Calculated properties

## NiMnO(AsO4) (C2/c)
r2SCAN meta-GGA results
volume: 11.7 Å^3/atom

## PmLuO3 (Cm)
DFT (PBEsol) results
volume: 13.9 Å^3/atom

## CdFe2S4 (I-4)
r2SCAN+rVV10 results
volume: 21.9 Å^3/atom

## Li4CrCl6F (F-43m)
r2SCAN+U results
volume: 21.2 Å^3/atom

## Mn5Fe2S8 (Amm2)
r2SCAN+rVV10 results
volume: 20.9 Å^3/atom

## ZrMo2Be2 (P4/mbm)
r2SCAN meta-GGA results
volume: 13.7 Å^3/atom

## PbLuCuSe3 (Cmcm)
rev-vdW-DF2 results
volume: 23.3 Å^3/atom

## NiAuPbSn (P3m1)
r2SCAN meta-GGA results
volume: 20.6 Å^3/atom

## TiVCl6 (R3)
r2SCAN+U results
volume: 23.3 Å^3/atom

## Ca2FeO3Br (P4/nmm)
r2SCAN meta-GGA results
volume: 15.8 Å^3/atom

## NdFeN2 (P3_121)
r2SCAN meta-GGA results
volume: 14.3 Å^3/atom

## CaAu (Pm-3m), without spin polarization
r2SCAN meta-GGA results
volume: 23.4 Å^3/atom

## GdReOs (Cmcm)
r2SCAN meta-GGA results
volume: 18.4 Å^3/atom

## Rb2AgCrF6 (Fm-3m)
r2SCAN+U results
volume: 16.0 Å^3/atom

## K2TcCl6 (Fm-3m)
r2SCAN+rVV10 results
volume: 25.4 Å^3/atom

## Cu3GeO5 (P2/m)
r2SCAN meta-GGA results
volume: 10.3 Å^3/atom